Relaxed structures from a DFT study of Cr at the (11-23)[1-100] symmetric tilt grain boundary in hcp Ru

They can include metastable forms and reference structures, such as a clean host or a free molecule. Learned potentials proposed many of the starting structures, and made any amorphous part.

A slab (1 Cr and 156 Ru atoms, net moment 4.3 μB), relaxed in r2SCAN with the first 21 atoms held:
157
Lattice="7.0255 -5.8839 0 7.0255 5.8839 0 0 0 37.92" pbc="T T F"
Ru 7.97 -4.627 17.519
Ru 5.629 1.257 17.519
Ru 10.313 1.257 17.519
Ru 7.13 -2.144 17.993
Ru 4.789 3.74 17.993
Ru 9.473 3.74 17.993
Ru 3.472 0.247 18.628
Ru 8.156 0.247 18.628
Ru 12.84 0.247 18.628
Ru 4.683 -3.158 19.201
Ru 9.366 -3.158 19.201
Ru 7.024 2.726 19.201
Ru 1.205 0.25 19.782
Ru 5.889 0.25 19.782
Ru 10.573 0.25 19.782
Ru 6.915 -2.14 20.409
Ru 4.573 3.744 20.409
Ru 9.257 3.744 20.409
Ru 6.074 -4.626 20.891
Ru 3.732 1.258 20.891
Ru 8.415 1.258 20.891
Cr 5.644 0.609 5.888
Ru 7.194 -2.782 6.474
Ru 4.876 3.127 6.466
Ru 9.534 3.125 6.49
Ru 3.287 -0.318 6.911
Ru 7.948 -0.298 6.933
Ru 12.644 -0.296 6.931
Ru 9.563 -3.674 7.348
Ru 7.215 2.219 7.328
Ru 4.865 -3.688 7.364
Ru 5.613 -1.227 7.77
Ru 10.304 -1.206 7.794
Ru 7.934 4.671 7.778
Ru 9.56 1.26 8.244
Ru 7.221 -4.618 8.257
Ru 4.853 1.265 8.289
Ru 3.303 -2.153 8.79
Ru 7.988 -2.163 8.772
Ru 5.647 3.727 8.782
Ru 2.504 0.336 9.247
Ru 7.189 0.324 9.247
Ru 11.87 0.324 9.252
Ru 10.31 -3.064 9.744
Ru 5.635 -3.083 9.754
Ru 7.982 2.81 9.757
Ru 4.867 -0.603 10.245
Ru 9.546 -0.601 10.243
Ru 7.205 5.274 10.241
Ru 7.974 -4.017 10.742
Ru 10.315 1.87 10.744
Ru 5.64 1.869 10.754
Ru 2.513 -1.543 11.225
Ru 7.195 -1.546 11.222
Ru 11.878 -1.545 11.23
Ru 3.299 0.928 11.699
Ru 7.98 0.928 11.699
Ru 12.666 0.927 11.701
Ru 4.855 -2.479 12.2
Ru 9.539 -2.474 12.2
Ru 7.198 3.414 12.203
Ru 0.958 0.013 12.697
Ru 5.64 0.011 12.699
Ru 10.323 0.012 12.695
Ru 7.192 -3.401 13.186
Ru 4.85 2.483 13.189
Ru 9.534 2.484 13.188
Ru 3.295 -0.925 13.671
Ru 7.977 -0.926 13.669
Ru 12.662 -0.927 13.672
Ru 2.521 1.546 14.161
Ru 7.204 1.545 14.163
Ru 11.888 1.544 14.163
Ru 5.639 -1.872 14.66
Ru 10.323 -1.873 14.659
Ru 7.981 4.01 14.66
Ru 7.189 -5.272 15.127
Ru 4.847 0.611 15.127
Ru 9.53 0.611 15.126
Ru 7.989 -2.778 15.607
Ru 5.646 3.105 15.608
Ru 10.33 3.104 15.607
Ru 2.513 -0.327 16.123
Ru 7.196 -0.327 16.121
Ru 11.881 -0.327 16.122
Ru 5.648 -3.753 16.642
Ru 3.305 2.132 16.642
Ru 7.989 2.131 16.642
Ru 4.848 -1.286 17.171
Ru 9.532 -1.286 17.171
Ru 7.19 4.598 17.171
Ru 4.514 -1.284 21.236
Ru 9.197 -1.284 21.236
Ru 6.855 4.6 21.236
Ru 8.396 -3.751 21.764
Ru 6.055 2.133 21.764
Ru 10.738 2.133 21.764
Ru 2.165 -0.325 22.285
Ru 6.849 -0.325 22.285
Ru 11.533 -0.325 22.285
Ru 6.06 -2.779 22.797
Ru 3.719 3.105 22.797
Ru 8.402 3.105 22.797
Ru 6.857 -5.274 23.284
Ru 4.515 0.61 23.284
Ru 9.198 0.61 23.284
Ru 3.724 -1.869 23.748
Ru 8.408 -1.869 23.748
Ru 6.066 4.015 23.748
Ru 2.16 1.55 24.238
Ru 6.844 1.55 24.238
Ru 11.527 1.55 24.238
Ru 1.385 -0.917 24.731
Ru 6.068 -0.917 24.731
Ru 10.752 -0.917 24.731
Ru 6.853 -3.392 25.218
Ru 4.511 2.492 25.218
Ru 9.194 2.492 25.218
Ru 3.724 0.007 25.718
Ru 8.407 0.007 25.717
Ru 13.091 0.007 25.718
Ru 4.51 -2.477 26.213
Ru 9.194 -2.477 26.213
Ru 6.852 3.407 26.213
Ru 1.381 0.932 26.687
Ru 6.065 0.932 26.687
Ru 10.749 0.932 26.688
Ru 2.16 -1.534 27.176
Ru 6.843 -1.534 27.176
Ru 11.527 -1.534 27.176
Ru 6.079 -4.006 27.674
Ru 3.737 1.878 27.674
Ru 8.421 1.878 27.674
Ru 4.506 -0.596 28.173
Ru 9.189 -0.596 28.173
Ru 6.848 5.287 28.173
Ru 3.713 -3.075 28.661
Ru 8.397 -3.075 28.661
Ru 6.055 2.809 28.661
Ru 2.178 0.325 29.124
Ru 6.861 0.325 29.123
Ru 11.545 0.325 29.124
Ru 6.091 -2.137 29.664
Ru 10.775 -2.137 29.664
Ru 8.433 3.747 29.664
Ru 6.817 -4.616 30.136
Ru 4.475 1.268 30.136
Ru 9.158 1.268 30.136
Ru 3.74 -1.195 30.556
Ru 8.424 -1.195 30.556
Ru 6.082 4.689 30.556
Ru 4.489 -3.705 30.973
Ru 9.173 -3.705 30.973
Ru 6.831 2.178 30.973
Ru 1.385 -0.274 31.426
Ru 6.068 -0.274 31.426
Ru 10.752 -0.274 31.426

A slab (1 Cr and 155 Ru atoms, net moment 2.7 μB), relaxed in r2SCAN with the first 21 atoms held:
156
Lattice="7.0255 -5.8839 0 7.0255 5.8839 0 0 0 37.92" pbc="T T F"
Ru 7.97 -4.627 17.519
Ru 5.629 1.257 17.519
Ru 10.313 1.257 17.519
Ru 7.13 -2.144 17.993
Ru 4.789 3.74 17.993
Ru 9.473 3.74 17.993
Ru 3.472 0.247 18.628
Ru 8.156 0.247 18.628
Ru 12.84 0.247 18.628
Ru 4.683 -3.158 19.201
Ru 9.366 -3.158 19.201
Ru 7.024 2.726 19.201
Ru 1.205 0.25 19.782
Ru 5.889 0.25 19.782
Ru 10.573 0.25 19.782
Ru 6.915 -2.14 20.409
Ru 4.573 3.744 20.409
Ru 9.257 3.744 20.409
Ru 6.074 -4.626 20.891
Ru 3.732 1.258 20.891
Ru 8.415 1.258 20.891
Ru 7.197 -2.756 6.491
Ru 4.855 3.127 6.491
Ru 9.539 3.128 6.491
Ru 3.278 -0.302 6.942
Ru 7.962 -0.302 6.942
Ru 12.645 -0.302 6.942
Ru 4.871 -3.677 7.36
Ru 9.555 -3.677 7.36
Ru 7.213 2.207 7.36
Ru 5.604 -1.213 7.78
Ru 10.288 -1.213 7.78
Ru 7.946 4.671 7.78
Ru 7.22 -4.615 8.256
Ru 4.878 1.268 8.256
Ru 9.562 1.268 8.256
Ru 3.307 -2.156 8.791
Ru 7.991 -2.156 8.791
Ru 5.649 3.728 8.791
Ru 2.5 0.327 9.254
Ru 7.184 0.327 9.254
Ru 11.868 0.327 9.254
Ru 5.635 -3.075 9.742
Ru 10.319 -3.075 9.742
Ru 7.977 2.809 9.742
Ru 4.867 -0.603 10.242
Ru 9.551 -0.603 10.242
Ru 7.209 5.281 10.242
Ru 7.973 -4.013 10.745
Ru 5.631 1.87 10.745
Ru 10.315 1.87 10.745
Ru 2.511 -1.544 11.229
Ru 7.195 -1.544 11.229
Ru 11.878 -1.544 11.229
Ru 3.299 0.929 11.701
Ru 7.983 0.928 11.701
Ru 12.666 0.928 11.701
Ru 4.856 -2.475 12.199
Ru 9.54 -2.475 12.199
Ru 7.198 3.408 12.199
Ru 0.956 0.013 12.697
Ru 5.64 0.013 12.697
Ru 10.324 0.013 12.697
Ru 7.192 -3.4 13.188
Ru 4.851 2.484 13.188
Ru 9.534 2.484 13.188
Ru 3.294 -0.925 13.671
Ru 7.978 -0.925 13.671
Ru 12.661 -0.925 13.671
Ru 2.52 1.546 14.162
Ru 7.204 1.546 14.162
Ru 11.888 1.546 14.162
Ru 5.639 -1.873 14.659
Ru 10.322 -1.873 14.659
Ru 7.981 4.011 14.659
Ru 7.189 -5.273 15.127
Ru 4.847 0.611 15.127
Ru 9.531 0.611 15.127
Ru 7.988 -2.779 15.607
Ru 5.646 3.105 15.607
Ru 10.33 3.105 15.607
Ru 2.513 -0.326 16.122
Ru 7.196 -0.327 16.122
Ru 11.88 -0.327 16.122
Ru 5.647 -3.752 16.642
Ru 3.305 2.132 16.642
Ru 7.989 2.131 16.642
Ru 4.848 -1.286 17.17
Ru 9.532 -1.286 17.17
Ru 7.19 4.598 17.17
Ru 4.514 -1.284 21.234
Ru 9.197 -1.283 21.236
Ru 6.856 4.601 21.235
Ru 8.397 -3.751 21.764
Ru 6.055 2.134 21.765
Ru 10.738 2.132 21.764
Ru 2.165 -0.327 22.288
Ru 6.849 -0.324 22.284
Ru 11.532 -0.325 22.285
Ru 6.061 -2.777 22.796
Ru 3.718 3.104 22.799
Ru 8.402 3.109 22.797
Ru 6.856 -5.274 23.283
Ru 4.516 0.61 23.284
Ru 9.2 0.611 23.283
Ru 3.724 -1.867 23.747
Ru 8.407 -1.868 23.746
Ru 6.065 4.015 23.747
Ru 2.159 1.551 24.239
Ru 6.844 1.551 24.238
Ru 11.527 1.551 24.236
Ru 1.385 -0.914 24.732
Ru 6.068 -0.918 24.729
Ru 10.751 -0.922 24.734
Ru 6.854 -3.392 25.22
Ru 4.51 2.489 25.221
Ru 9.195 2.489 25.223
Ru 3.722 0.005 25.718
Ru 8.407 0.008 25.718
Ru 13.093 0.008 25.716
Ru 4.511 -2.478 26.207
Ru 9.196 -2.474 26.214
Ru 6.851 3.407 26.208
Ru 1.383 0.936 26.697
Ru 6.065 0.928 26.689
Ru 10.746 0.93 26.687
Ru 2.158 -1.529 27.18
Ru 6.843 -1.533 27.173
Ru 11.527 -1.535 27.169
Ru 6.078 -4.005 27.674
Ru 3.727 1.878 27.68
Ru 8.419 1.88 27.668
Ru 4.507 -0.596 28.173
Ru 9.191 -0.604 28.18
Ru 6.846 5.291 28.178
Ru 6.055 2.814 28.649
Ru 3.717 -3.077 28.662
Ru 8.4 -3.068 28.672
Ru 2.182 0.314 29.134
Ru 6.859 0.325 29.12
Ru 11.545 0.329 29.11
Ru 6.098 -2.141 29.665
Ru 10.764 -2.142 29.657
Ru 8.439 3.744 29.667
Ru 6.777 -4.634 30.135
Ru 4.512 1.247 30.112
Ru 9.163 1.277 30.128
Ru 3.754 -1.191 30.549
Ru 8.43 -1.153 30.56
Ru 6.057 4.674 30.562
Ru 4.484 -3.705 30.978
Ru 6.835 2.176 30.966
Cr 9.18 -3.718 31.076
Ru 1.348 -0.314 31.43
Ru 6.084 -0.284 31.431
Ru 10.745 -0.27 31.413

A slab (1 Cr and 155 Ru atoms, net moment 3.4 μB), relaxed in r2SCAN with the first 21 atoms held:
156
Lattice="7.0255 -5.8839 0 7.0255 5.8839 0 0 0 37.92" pbc="T T F"
Ru 7.97 -4.627 17.519
Ru 5.629 1.257 17.519
Ru 10.313 1.257 17.519
Ru 7.13 -2.144 17.993
Ru 4.789 3.74 17.993
Ru 9.473 3.74 17.993
Ru 3.472 0.247 18.628
Ru 8.156 0.247 18.628
Ru 12.84 0.247 18.628
Ru 4.683 -3.158 19.201
Ru 9.366 -3.158 19.201
Ru 7.024 2.726 19.201
Ru 1.205 0.25 19.782
Ru 5.889 0.25 19.782
Ru 10.573 0.25 19.782
Ru 6.915 -2.14 20.409
Ru 4.573 3.744 20.409
Ru 9.257 3.744 20.409
Ru 6.074 -4.626 20.891
Ru 3.732 1.258 20.891
Ru 8.415 1.258 20.891
Ru 4.868 3.129 6.483
Ru 9.54 3.144 6.494
Ru 3.279 -0.319 6.938
Ru 7.996 -0.282 6.961
Ru 12.63 -0.282 6.981
Ru 4.82 -3.73 7.375
Ru 9.593 -3.692 7.412
Ru 7.208 2.197 7.373
Ru 10.301 -1.218 7.8
Ru 7.943 4.673 7.773
Ru 5.62 -1.199 7.851
Ru 7.23 -4.62 8.254
Ru 4.855 1.276 8.253
Ru 9.569 1.264 8.256
Ru 7.949 -2.142 8.736
Ru 3.307 -2.149 8.799
Ru 5.651 3.725 8.787
Ru 2.5 0.321 9.254
Ru 7.189 0.327 9.258
Ru 11.859 0.329 9.287
Ru 5.64 -3.079 9.723
Ru 7.976 2.816 9.749
Ru 10.322 -3.083 9.75
Ru 4.866 -0.603 10.244
Ru 9.534 -0.61 10.248
Ru 7.208 5.298 10.226
Ru 7.974 -4.007 10.729
Ru 5.629 1.878 10.746
Ru 10.307 1.862 10.744
Ru 2.514 -1.544 11.231
Ru 7.195 -1.543 11.218
Ru 11.877 -1.542 11.236
Ru 3.296 0.928 11.71
Ru 7.978 0.93 11.703
Ru 12.666 0.926 11.711
Ru 4.854 -2.479 12.195
Ru 9.537 -2.476 12.199
Ru 7.195 3.406 12.196
Ru 0.953 0.017 12.694
Ru 5.64 0 12.689
Ru 10.323 0.009 12.698
Ru 7.192 -3.396 13.182
Ru 4.852 2.484 13.19
Ru 9.531 2.484 13.189
Ru 3.293 -0.927 13.671
Ru 7.977 -0.924 13.671
Ru 12.66 -0.921 13.674
Ru 2.52 1.545 14.163
Ru 7.203 1.548 14.165
Ru 11.885 1.546 14.164
Ru 5.638 -1.875 14.656
Ru 10.321 -1.873 14.661
Ru 7.98 4.015 14.66
Ru 7.189 -5.275 15.124
Ru 4.847 0.611 15.126
Ru 9.529 0.61 15.128
Ru 7.987 -2.779 15.606
Ru 5.646 3.102 15.607
Ru 10.328 3.105 15.606
Ru 2.513 -0.326 16.123
Ru 7.196 -0.326 16.121
Ru 11.88 -0.327 16.122
Ru 5.647 -3.752 16.642
Ru 3.306 2.131 16.64
Ru 7.989 2.131 16.642
Ru 4.848 -1.286 17.17
Ru 9.531 -1.286 17.171
Ru 7.189 4.598 17.17
Ru 4.513 -1.284 21.235
Ru 9.197 -1.284 21.235
Ru 6.856 4.6 21.234
Ru 8.397 -3.751 21.765
Ru 6.054 2.133 21.765
Ru 10.739 2.133 21.763
Ru 2.165 -0.323 22.285
Ru 6.849 -0.324 22.284
Ru 11.533 -0.325 22.285
Ru 6.06 -2.778 22.798
Ru 3.718 3.105 22.798
Ru 8.402 3.107 22.798
Ru 6.857 -5.273 23.283
Ru 4.515 0.611 23.284
Ru 9.199 0.61 23.283
Ru 3.724 -1.868 23.748
Ru 8.408 -1.869 23.747
Ru 6.066 4.014 23.747
Ru 2.159 1.55 24.24
Ru 6.844 1.549 24.238
Ru 11.528 1.551 24.239
Ru 1.384 -0.918 24.733
Ru 6.067 -0.918 24.73
Ru 10.751 -0.916 24.731
Ru 6.853 -3.393 25.217
Ru 4.51 2.492 25.22
Ru 9.196 2.493 25.219
Ru 3.722 0.008 25.717
Ru 8.407 0.013 25.713
Ru 13.09 0.003 25.716
Ru 4.509 -2.477 26.215
Ru 9.191 -2.477 26.215
Ru 6.851 3.406 26.213
Ru 1.381 0.931 26.695
Ru 6.064 0.931 26.686
Ru 10.75 0.934 26.691
Ru 2.16 -1.537 27.18
Ru 6.851 -1.534 27.168
Ru 11.526 -1.535 27.177
Ru 6.078 -4.006 27.671
Ru 3.732 1.88 27.674
Ru 8.416 1.871 27.676
Ru 4.497 -0.585 28.172
Ru 9.195 -0.595 28.158
Ru 6.846 5.281 28.162
Ru 3.716 -3.066 28.668
Ru 8.401 -3.077 28.667
Ru 6.057 2.807 28.664
Ru 2.174 0.319 29.143
Ru 6.858 0.325 29.132
Ru 11.54 0.328 29.124
Ru 6.064 -2.14 29.631
Ru 10.773 -2.145 29.676
Ru 8.433 3.746 29.663
Ru 6.826 -4.628 30.145
Ru 4.491 1.275 30.122
Ru 9.144 1.268 30.139
Ru 3.749 -1.191 30.568
Ru 8.425 -1.183 30.589
Ru 6.075 4.68 30.552
Ru 4.497 -3.723 31.006
Ru 9.158 -3.699 30.983
Ru 6.829 2.184 30.985
Ru 1.381 -0.298 31.443
Ru 6.088 -0.275 31.45
Ru 10.744 -0.276 31.426
Cr 6.852 -2.797 32.029

A slab (156 Ru atoms, net moment 0.7 μB), relaxed in r2SCAN with the first 21 atoms held:
156
Lattice="7.0255 -5.8839 0 7.0255 5.8839 0 0 0 37.92" pbc="T T F"
Ru 7.97 -4.627 17.519
Ru 5.629 1.257 17.519
Ru 10.313 1.257 17.519
Ru 7.13 -2.144 17.993
Ru 4.789 3.74 17.993
Ru 9.473 3.74 17.993
Ru 3.472 0.247 18.628
Ru 8.156 0.247 18.628
Ru 12.84 0.247 18.628
Ru 4.683 -3.158 19.201
Ru 9.366 -3.158 19.201
Ru 7.024 2.726 19.201
Ru 1.205 0.25 19.782
Ru 5.889 0.25 19.782
Ru 10.573 0.25 19.782
Ru 6.915 -2.14 20.409
Ru 4.573 3.744 20.409
Ru 9.257 3.744 20.409
Ru 6.074 -4.626 20.891
Ru 3.732 1.258 20.891
Ru 8.415 1.258 20.891
Ru 4.868 3.13 6.484
Ru 9.543 3.146 6.494
Ru 3.281 -0.318 6.939
Ru 7.998 -0.283 6.961
Ru 12.631 -0.28 6.982
Ru 4.821 -3.729 7.375
Ru 9.594 -3.691 7.412
Ru 7.21 2.197 7.374
Ru 10.303 -1.217 7.8
Ru 7.945 4.674 7.774
Ru 5.621 -1.199 7.851
Ru 7.231 -4.62 8.254
Ru 4.857 1.277 8.253
Ru 9.57 1.265 8.256
Ru 7.95 -2.141 8.737
Ru 3.309 -2.148 8.8
Ru 5.653 3.726 8.787
Ru 2.502 0.322 9.254
Ru 7.191 0.327 9.258
Ru 11.86 0.33 9.287
Ru 5.642 -3.078 9.724
Ru 7.978 2.817 9.75
Ru 10.323 -3.083 9.75
Ru 4.867 -0.602 10.244
Ru 9.535 -0.609 10.249
Ru 7.21 5.299 10.226
Ru 7.975 -4.006 10.729
Ru 5.63 1.879 10.746
Ru 10.309 1.863 10.745
Ru 2.515 -1.544 11.232
Ru 7.196 -1.542 11.218
Ru 11.878 -1.542 11.236
Ru 3.297 0.928 11.71
Ru 7.979 0.931 11.703
Ru 12.667 0.926 11.712
Ru 4.855 -2.479 12.195
Ru 9.538 -2.475 12.199
Ru 7.196 3.407 12.196
Ru 0.954 0.018 12.695
Ru 5.641 0 12.689
Ru 10.324 0.01 12.699
Ru 7.193 -3.396 13.183
Ru 4.853 2.485 13.19
Ru 9.532 2.485 13.189
Ru 3.294 -0.926 13.672
Ru 7.978 -0.924 13.671
Ru 12.661 -0.92 13.674
Ru 2.521 1.545 14.163
Ru 7.203 1.548 14.165
Ru 11.886 1.546 14.165
Ru 5.639 -1.874 14.656
Ru 10.322 -1.873 14.661
Ru 7.981 4.016 14.66
Ru 7.189 -5.275 15.124
Ru 4.848 0.611 15.126
Ru 9.53 0.611 15.128
Ru 7.988 -2.779 15.606
Ru 5.646 3.102 15.608
Ru 10.329 3.106 15.606
Ru 2.514 -0.325 16.123
Ru 7.197 -0.326 16.121
Ru 11.88 -0.327 16.122
Ru 5.647 -3.752 16.643
Ru 3.306 2.131 16.641
Ru 7.99 2.132 16.643
Ru 4.848 -1.286 17.171
Ru 9.532 -1.286 17.171
Ru 7.19 4.598 17.17
Ru 4.514 -1.284 21.236
Ru 9.198 -1.284 21.236
Ru 6.856 4.6 21.235
Ru 8.397 -3.751 21.765
Ru 6.055 2.133 21.765
Ru 10.739 2.133 21.763
Ru 2.165 -0.323 22.285
Ru 6.848 -0.325 22.284
Ru 11.533 -0.326 22.286
Ru 6.06 -2.779 22.797
Ru 3.718 3.104 22.798
Ru 8.402 3.107 22.798
Ru 6.857 -5.272 23.28
Ru 4.514 0.611 23.284
Ru 9.199 0.609 23.282
Ru 3.724 -1.869 23.75
Ru 8.408 -1.868 23.746
Ru 6.066 4.01 23.748
Ru 2.158 1.549 24.241
Ru 6.844 1.547 24.239
Ru 11.528 1.55 24.24
Ru 1.384 -0.922 24.734
Ru 6.068 -0.921 24.733
Ru 10.752 -0.916 24.732
Ru 6.853 -3.396 25.215
Ru 4.508 2.49 25.22
Ru 9.196 2.492 25.22
Ru 3.723 0.009 25.719
Ru 8.409 0.017 25.709
Ru 13.089 0 25.716
Ru 4.509 -2.479 26.215
Ru 9.193 -2.475 26.21
Ru 6.851 3.408 26.208
Ru 1.381 0.933 26.696
Ru 6.064 0.93 26.686
Ru 10.748 0.931 26.695
Ru 2.163 -1.538 27.181
Ru 6.847 -1.537 27.169
Ru 11.528 -1.538 27.182
Ru 6.079 -4.014 27.666
Ru 3.73 1.887 27.674
Ru 8.418 1.871 27.677
Ru 4.494 -0.585 28.174
Ru 9.195 -0.593 28.172
Ru 6.846 5.273 28.156
Ru 3.717 -3.067 28.676
Ru 8.407 -3.073 28.651
Ru 6.054 2.8 28.668
Ru 6.867 0.327 29.119
Ru 11.54 0.328 29.118
Ru 2.168 0.323 29.151
Ru 6.047 -2.147 29.611
Ru 8.432 3.756 29.648
Ru 10.777 -2.154 29.686
Ru 4.489 1.268 30.14
Ru 9.14 1.266 30.146
Ru 6.844 -4.604 30.157
Ru 6.08 4.683 30.542
Ru 3.742 -1.192 30.567
Ru 8.429 -1.203 30.615
Ru 4.538 -3.738 31.019
Ru 9.138 -3.689 30.981
Ru 6.827 2.177 30.99
Ru 6.093 -0.288 31.43
Ru 10.744 -0.253 31.418
Ru 1.377 -0.316 31.453
Ru 6.836 -2.739 31.917

A slab (1 Cr and 155 Ru atoms, net moment 2.3 μB), relaxed in r2SCAN with the first 21 atoms held:
156
Lattice="7.0255 -5.8839 0 7.0255 5.8839 0 0 0 37.92" pbc="T T F"
Ru 7.97 -4.627 17.519
Ru 5.629 1.257 17.519
Ru 10.313 1.257 17.519
Ru 7.13 -2.144 17.993
Ru 4.789 3.74 17.993
Ru 9.473 3.74 17.993
Ru 3.472 0.247 18.628
Ru 8.156 0.247 18.628
Ru 12.84 0.247 18.628
Ru 4.683 -3.158 19.201
Ru 9.366 -3.158 19.201
Ru 7.024 2.726 19.201
Ru 1.205 0.25 19.782
Ru 5.889 0.25 19.782
Ru 10.573 0.25 19.782
Ru 6.915 -2.14 20.409
Ru 4.573 3.744 20.409
Ru 9.257 3.744 20.409
Ru 6.074 -4.626 20.891
Ru 3.732 1.258 20.891
Ru 8.415 1.258 20.891
Cr 7.15 -2.808 6.389
Ru 4.865 3.125 6.483
Ru 9.543 3.135 6.5
Ru 3.284 -0.318 6.937
Ru 7.975 -0.291 6.925
Ru 12.636 -0.289 6.954
Ru 4.833 -3.709 7.362
Ru 9.597 -3.685 7.38
Ru 7.213 2.209 7.363
Ru 5.603 -1.198 7.799
Ru 10.293 -1.21 7.791
Ru 7.949 4.667 7.775
Ru 7.229 -4.635 8.255
Ru 4.868 1.275 8.262
Ru 9.557 1.273 8.269
Ru 3.309 -2.152 8.803
Ru 7.979 -2.145 8.773
Ru 5.65 3.723 8.786
Ru 7.19 0.322 9.238
Ru 2.502 0.327 9.251
Ru 11.865 0.323 9.267
Ru 5.641 -3.077 9.724
Ru 10.32 -3.072 9.746
Ru 7.976 2.813 9.746
Ru 9.545 -0.603 10.248
Ru 7.207 5.287 10.238
Ru 4.867 -0.602 10.254
Ru 7.971 -4.008 10.734
Ru 5.633 1.872 10.745
Ru 10.312 1.864 10.745
Ru 2.513 -1.544 11.233
Ru 7.191 -1.541 11.227
Ru 11.879 -1.544 11.234
Ru 3.296 0.929 11.705
Ru 7.98 0.93 11.701
Ru 12.667 0.926 11.705
Ru 4.857 -2.479 12.193
Ru 9.538 -2.476 12.198
Ru 7.197 3.406 12.193
Ru 0.955 0.016 12.697
Ru 5.641 0.007 12.693
Ru 10.324 0.012 12.7
Ru 7.193 -3.397 13.185
Ru 4.852 2.485 13.19
Ru 9.533 2.485 13.188
Ru 3.294 -0.926 13.672
Ru 7.978 -0.924 13.672
Ru 12.661 -0.922 13.673
Ru 2.521 1.546 14.163
Ru 7.203 1.546 14.164
Ru 11.886 1.546 14.163
Ru 5.639 -1.875 14.658
Ru 10.322 -1.873 14.66
Ru 7.98 4.014 14.66
Ru 7.19 -5.274 15.125
Ru 4.848 0.611 15.126
Ru 9.53 0.611 15.128
Ru 7.988 -2.778 15.606
Ru 5.646 3.104 15.607
Ru 10.329 3.105 15.606
Ru 2.513 -0.326 16.123
Ru 7.196 -0.326 16.122
Ru 11.88 -0.326 16.123
Ru 5.648 -3.752 16.641
Ru 3.306 2.131 16.641
Ru 7.989 2.132 16.642
Ru 4.848 -1.286 17.17
Ru 9.532 -1.286 17.171
Ru 7.19 4.598 17.171
Ru 4.514 -1.284 21.235
Ru 9.197 -1.284 21.236
Ru 6.855 4.6 21.235
Ru 8.397 -3.751 21.764
Ru 6.054 2.133 21.764
Ru 10.738 2.133 21.764
Ru 2.165 -0.325 22.285
Ru 6.849 -0.325 22.285
Ru 11.533 -0.325 22.285
Ru 6.061 -2.779 22.797
Ru 3.718 3.105 22.797
Ru 8.402 3.105 22.797
Ru 6.857 -5.274 23.284
Ru 4.515 0.61 23.284
Ru 9.199 0.61 23.284
Ru 3.724 -1.869 23.748
Ru 8.408 -1.869 23.748
Ru 6.066 4.015 23.748
Ru 2.16 1.55 24.238
Ru 6.844 1.55 24.238
Ru 11.527 1.55 24.238
Ru 1.384 -0.917 24.731
Ru 6.068 -0.917 24.731
Ru 10.752 -0.917 24.731
Ru 6.853 -3.392 25.218
Ru 4.511 2.492 25.218
Ru 9.194 2.492 25.218
Ru 3.724 0.007 25.718
Ru 8.407 0.007 25.717
Ru 13.091 0.007 25.717
Ru 4.51 -2.476 26.213
Ru 9.194 -2.476 26.213
Ru 6.852 3.407 26.213
Ru 1.381 0.932 26.687
Ru 6.065 0.932 26.687
Ru 10.748 0.932 26.687
Ru 2.16 -1.534 27.176
Ru 6.843 -1.534 27.176
Ru 11.527 -1.534 27.176
Ru 6.079 -4.006 27.674
Ru 3.737 1.878 27.674
Ru 8.421 1.878 27.674
Ru 4.506 -0.596 28.173
Ru 9.189 -0.596 28.173
Ru 6.848 5.287 28.173
Ru 3.713 -3.075 28.661
Ru 8.397 -3.075 28.661
Ru 6.055 2.809 28.661
Ru 2.178 0.325 29.123
Ru 6.861 0.325 29.123
Ru 11.545 0.325 29.123
Ru 6.091 -2.137 29.664
Ru 10.775 -2.137 29.664
Ru 8.433 3.747 29.664
Ru 6.817 -4.616 30.136
Ru 4.475 1.268 30.136
Ru 9.158 1.268 30.136
Ru 3.74 -1.195 30.556
Ru 8.424 -1.195 30.556
Ru 6.082 4.689 30.556
Ru 4.489 -3.705 30.973
Ru 9.173 -3.705 30.973
Ru 6.831 2.178 30.973
Ru 1.385 -0.273 31.426
Ru 6.068 -0.273 31.426
Ru 10.752 -0.273 31.426
